Computed values

At the ωB97X-D3(BJ) level, the protolytic elimination of CH4 from SiHCl2CH3 + HCl to form SiHCl3 in the gas phase shows a Si-Cl distance (new bond, first product) of 2.03 Å, a Mayer bond order of the new Si-Cl bond in the first product of 1.22, a partial atomic charge (Hirshfeld) on Si in product 1 of 0.35 e, a r(H–C) for the bond formed in the second product of 1.10 Å and a MBO of the newly formed H–C bond in product 2 of 1.00.
According to ωB97X-V, the exit-channel complex of the gas-phase ReCl5 + SiH(CH3)3 → ReHCl4 + SiCl(CH3)3 ligand exchange (triplet) has a r_Si–Cl (bond formed during the reaction) of 2.15 Å and a bond order (Mayer) of the Si–Cl bond formed on going from reactants to products of 0.85.